First-principles data

rutile GeO2 (P42/mnm) with F on 3.12% of the O sites (2.2×10²¹ cm⁻³), periodic array of neutral dopants, at the undoped r2SCAN lattice, no spin-orbit coupling
functional: HSE06 on r²SCAN geometries
remark: not checked against measurements
doping-induced valence band edge shift (aligned at the host cores): -0.096 eV
spectral weight retained by the valence band edge: 97 %
F contribution to the valence band maximum: 0.4 %
ΔEC on doping (host-core aligned): -0.365 eV
CBM spectral weight: 98 %
CBM weight on F: 0.8 %

Se-doped Si (Fd-3m, 3.12 at.% substitutional Se, 1.5×10²¹ cm⁻³), periodic dopants in charge state q = 0, undoped lattice parameters from r2SCAN, w/o SOC
functional: r²SCAN
remark: not checked against measurements; its carriers are neither clearly free nor bound
doping-induced valence band edge shift (aligned at the host cores): -0.189 eV
spectral weight retained by the valence band edge: 93 %
Se contribution to the valence band maximum: 3.8 %

anatase TiO2 (I41/amd) with Zr at 6.25% of the Ti positions and a dopant density of 1.8 × 10²¹ /cm³, periodic dopants in charge state q = 0, undoped lattice parameters from r2SCAN, w/o SOC
functional: LAK on r²SCAN geometries
remark: not checked against measurements
doping-induced valence band edge shift (aligned at the host cores): -0.026 eV
spectral weight retained by the valence band edge: 98 %
Zr contribution to the valence band maximum: 0.2 %
ΔEC on doping (host-core aligned): 0.030 eV
CBM spectral weight: 93 %
CBM weight on Zr: 0.9 %

GaP (F-43m) with C on 6.25% of the P sites (1.5×10²¹ cm⁻³), periodic array of neutral dopants, at the undoped r2SCAN lattice, no spin-orbit coupling
functional: LAK on r²SCAN geometries
remark: not checked against measurements
doping-induced valence band edge shift (aligned at the host cores): 0.088 eV
spectral weight retained by the valence band edge: 98 %
C contribution to the valence band maximum: 4.6 %
ΔEC on doping (host-core aligned): 0.093 eV
CBM spectral weight: 96 %
CBM weight on C: 0.9 %

anatase TiO2 (I41/amd) with Hf on 3.12% of the Ti sites (9.1×10²⁰ cm⁻³), periodic array of neutral dopants, at the undoped r2SCAN lattice, no spin-orbit coupling
functional: LAK on r²SCAN geometries
remark: not checked against measurements
doping-induced valence band edge shift (aligned at the host cores): -0.010 eV
spectral weight retained by the valence band edge: 99 %
Hf contribution to the valence band maximum: 0.2 %
ΔEC on doping (host-core aligned): 0.022 eV
CBM spectral weight: 97 %
CBM weight on Hf: 0.4 %

3.0×10²¹ cm⁻³ Ti-doped SiC (polytype 4H, P63mc, C-site dopant fraction 6.25%), charge-neutral periodic doping, quasicubic site bonded to 4 silicon atoms, cell fixed to the undoped r2SCAN lattice, dopant site symmetry m, no spin-orbit interaction
functional: HSE06 on r²SCAN geometries
remark: not checked against measurements; the structure may be peculiar to so small a cell
doping-induced valence band edge shift (aligned at the host cores): -0.278 eV
spectral weight retained by the valence band edge: 72 %
Ti contribution to the valence band maximum: 2.6 %

InAlP2 (P-4m2) with Ge on 12.5% of the In sites (1.4×10²¹ cm⁻³), ordered alloy, periodic array of neutral dopants, at the undoped r2SCAN lattice, no spin-orbit coupling
functional: r²SCAN
remark: not checked against measurements
doping-induced valence band edge shift (aligned at the host cores): -0.055 eV
spectral weight retained by the valence band edge: 96 %
Ge contribution to the valence band maximum: 0.7 %
spin splitting at the top of the valence band (E_minority − E_majority): 0.023 eV
ΔEC on doping (host-core aligned): -0.098 eV
CBM spectral weight: 96 %

Zn2SnO4 (P4122) with Hf on 25% of the Sn sites (3.1×10²¹ cm⁻³), periodic array of neutral dopants, at the undoped r2SCAN lattice, no spin-orbit coupling
functional: TASK on r²SCAN geometries
remark: not checked against measurements
doping-induced valence band edge shift (aligned at the host cores): -0.023 eV
spectral weight retained by the valence band edge: 99 %
Hf contribution to the valence band maximum: 0.2 %
ΔEC on doping (host-core aligned): 0.305 eV
CBM spectral weight: 92 %
CBM weight on Hf: 1.6 %

Zn2SnO4 (P4122) with 12.5% of the Sn sites occupied by Ti (1.5×10²¹ cm⁻³), periodic dopants in charge state q = 0, undoped lattice parameters from r2SCAN, w/o SOC
functional: r²SCAN
remark: not checked against measurements
doping-induced valence band edge shift (aligned at the host cores): -0.004 eV
spectral weight retained by the valence band edge: 98 %
Ti contribution to the valence band maximum: 0.2 %
ΔEC on doping (host-core aligned): 0.165 eV
CBM spectral weight: 95 %
CBM weight on Ti: 0.7 %

crystalline BAs (F-43m) containing 3.12 Mg_B impurities per hundred B sites (1.1×10²¹ cm⁻³), periodic dopants in charge state q = 0, undoped lattice parameters from r2SCAN, w/o SOC
functional: LAK on r²SCAN geometries
remark: not checked against measurements
doping-induced valence band edge shift (aligned at the host cores): 0.271 eV
spectral weight retained by the valence band edge: 79 %
Mg contribution to the valence band maximum: 2.0 %
ΔEC on doping (host-core aligned): 0.069 eV
CBM spectral weight: 95 %
CBM weight on Mg: 0.6 %

InAlP2 (P-4m2) with Si on 12.5% of the In sites (1.4×10²¹ cm⁻³), ordered alloy, periodic array of neutral dopants, at the undoped r2SCAN lattice, no spin-orbit coupling
functional: LAK on r²SCAN geometries
remark: not checked against measurements
doping-induced valence band edge shift (aligned at the host cores): -0.081 eV
spectral weight retained by the valence band edge: 90 %
Si contribution to the valence band maximum: 0.4 %
ΔEC on doping (host-core aligned): -0.170 eV
CBM spectral weight: 90 %
CBM weight on Si: 9.0 %

Ta-doped HfS2 (P3̅m1), 2.08% Ta_Hf, 3.1×10²⁰ cm⁻³, layered bulk, neutral dopants in a periodic supercell, undoped r2SCAN+rVV10 lattice parameters, without SOC
functional: LAK on r²SCAN+rVV10 geometries
remark: not checked against measurements; its carriers are neither clearly free nor bound
doping-induced valence band edge shift (aligned at the host cores): -0.007 eV
spectral weight retained by the valence band edge: 100 %
Ta contribution to the valence band maximum: 0.0 %
spin splitting at the top of the valence band (E_minority − E_majority): 0.001 eV

4H-SiC (P63mc) with O on 1.56% of the Si sites (7.6×10²⁰ cm⁻³), periodic array of neutral dopants, site beside 4 C (hexagonal), at the undoped r2SCAN lattice, site symmetry m, no spin-orbit coupling
functional: r²SCAN
remark: not checked against measurements; another form is close in energy, and other methods may prefer it
doping-induced valence band edge shift (aligned at the host cores): 0.041 eV
spectral weight retained by the valence band edge: 86 %
O contribution to the valence band maximum: 4.7 %
spin splitting at the top of the valence band (E_minority − E_majority): 0.030 eV
ΔEC on doping (host-core aligned): 0.042 eV
CBM spectral weight: 79 %

cubic SrTiO3 (Pm-3m) with Ta on 6.25% of the Ti sites (1.0×10²¹ cm⁻³), periodic array of neutral dopants, at the undoped r2SCAN lattice, no spin-orbit coupling
functional: TASK on r²SCAN geometries
remark: not checked against measurements; forms that distort the whole host were lower
doping-induced valence band edge shift (aligned at the host cores): -0.081 eV
spectral weight retained by the valence band edge: 99 %
Ta contribution to the valence band maximum: 0.0 %
ΔEC on doping (host-core aligned): 0.067 eV
CBM spectral weight: 99 %
CBM weight on Ta: 3.0 %

β-Ga2O3 (C2/m) with Pb on 4.17% of the Ga sites (1.6×10²¹ cm⁻³), periodic array of neutral dopants, site beside 6 O, at the undoped r2SCAN lattice, site symmetry m, no spin-orbit coupling
functional: r²SCAN
remark: not checked against measurements; another form is close in energy, and other methods may prefer it; its carriers are neither clearly free nor bound
doping-induced valence band edge shift (aligned at the host cores): -0.015 eV
spectral weight retained by the valence band edge: 91 %
Pb contribution to the valence band maximum: 0.3 %
spin splitting at the top of the valence band (E_minority − E_majority): 0.032 eV

Zn2SnO4 (P4122) with 12.5% of the Sn sites occupied by Ta (1.5×10²¹ cm⁻³), periodic dopants in charge state q = 0, undoped lattice parameters from r2SCAN, w/o SOC
functional: TASK on r²SCAN geometries
remark: not checked against measurements
doping-induced valence band edge shift (aligned at the host cores): -0.083 eV
spectral weight retained by the valence band edge: 97 %
Ta contribution to the valence band maximum: 0.1 %
ΔEC on doping (host-core aligned): 0.046 eV
CBM spectral weight: 96 %
CBM weight on Ta: 1.1 %

InP (F-43m) with B on 3.12% of the In sites (6.1×10²⁰ cm⁻³), periodic array of neutral dopants, at the undoped r2SCAN+rVV10 lattice, no spin-orbit coupling
functional: LAK on r²SCAN geometries
remark: not checked against measurements
doping-induced valence band edge shift (aligned at the host cores): 0.005 eV
spectral weight retained by the valence band edge: 95 %
B contribution to the valence band maximum: 0.3 %
ΔEC on doping (host-core aligned): -0.201 eV
CBM spectral weight: 82 %
CBM weight on B: 3.3 %

heavily As-doped ZnO (P6₃mc) at a doping level of 5.9×10²⁰ cm⁻³ (1.39% of Zn replaced), neutral dopant superlattice, lattice fixed at the undoped r2SCAN value, Cs site, without SOC
functional: r²SCAN
remark: not checked against measurements; another form is close in energy, and other methods may prefer it
doping-induced valence band edge shift (aligned at the host cores): 0.004 eV
spectral weight retained by the valence band edge: 91 %
As contribution to the valence band maximum: 0.1 %
ΔEC on doping (host-core aligned): 0.154 eV
CBM spectral weight: 84 %
CBM weight on As: 4.3 %

crystalline GaP (F-43m) containing 6.25 Mg_Ga impurities per hundred Ga sites (1.5×10²¹ cm⁻³), periodic dopants in charge state q = 0, undoped lattice parameters from r2SCAN, w/o SOC
functional: HSE06 on r²SCAN geometries
remark: not checked against measurements
doping-induced valence band edge shift (aligned at the host cores): 0.103 eV
spectral weight retained by the valence band edge: 97 %
Mg contribution to the valence band maximum: 0.8 %
ΔEC on doping (host-core aligned): 0.086 eV
CBM spectral weight: 96 %
CBM weight on Mg: 0.9 %

β-Ga2O3:V (C2/m) with [V] = 3.2×10²¹ cm⁻³ (8.33% of the Ga sites), dopants: neutral and periodic, site neighbors: 6 O, lattice: undoped r2SCAN, SOC: off
functional: r²SCAN
remark: not checked against measurements
doping-induced valence band edge shift (aligned at the host cores): -0.029 eV
spectral weight retained by the valence band edge: 98 %
V contribution to the valence band maximum: 0.3 %
spin splitting at the top of the valence band (E_minority − E_majority): 0.006 eV
ΔEC on doping (host-core aligned): 0.228 eV
CBM spectral weight: 92 %

crystalline GaSb (F-43m) containing 6.25 Si_Sb impurities per hundred Sb sites (1.1×10²¹ cm⁻³), ordered neutral dopants, r2SCAN+rVV10 lattice parameters of the pristine host, spin-orbit coupling neglected
functional: HSE06 on r²SCAN geometries
remark: not checked against measurements
doping-induced valence band edge shift (aligned at the host cores): 0.105 eV
spectral weight retained by the valence band edge: 99 %
Si contribution to the valence band maximum: 2.6 %
ΔEC on doping (host-core aligned): 0.074 eV
CBM spectral weight: 99 %
CBM weight on Si: 2.5 %

Zn2SnO4 (P4122) containing 7.7×10²⁰ cm⁻³ substitutional Mo on Zn sites (3.12% site fraction), dopants: neutral and periodic, site neighbors: 6 O, lattice: undoped r2SCAN, SOC: off
functional: r²SCAN
remark: not checked against measurements
doping-induced valence band edge shift (aligned at the host cores): -0.026 eV
spectral weight retained by the valence band edge: 89 %
Mo contribution to the valence band maximum: 0.1 %
spin splitting at the top of the valence band (E_minority − E_majority): 0.006 eV
ΔEC on doping (host-core aligned): -0.006 eV
CBM spectral weight: 97 %

3C polytype of SiC (F-43m) in which lead substitutes for 1.56% of the silicon atoms (7.6×10²⁰ dopants per cm³), periodic dopants in charge state q = 0, undoped lattice parameters from r2SCAN, w/o SOC
functional: HSE06 on r²SCAN geometries
remark: not checked against measurements
doping-induced valence band edge shift (aligned at the host cores): 0.043 eV
spectral weight retained by the valence band edge: 86 %
Pb contribution to the valence band maximum: 3.7 %
ΔEC on doping (host-core aligned): 0.027 eV
CBM spectral weight: 98 %
CBM weight on Pb: 1.5 %

2H-WS2:V (P63/mmc, [V] = 5.7×10²⁰ cm⁻³, 3.12% of W sites), layered bulk, neutral dopants in a periodic supercell, undoped r2SCAN+rVV10 lattice parameters, without SOC
functional: LAK on r²SCAN+rVV10 geometries
remark: not checked against measurements
doping-induced valence band edge shift (aligned at the host cores): 0.079 eV
spectral weight retained by the valence band edge: 97 %
V contribution to the valence band maximum: 6.4 %
ΔEC on doping (host-core aligned): 0.031 eV
CBM spectral weight: 99 %
CBM weight on V: 3.5 %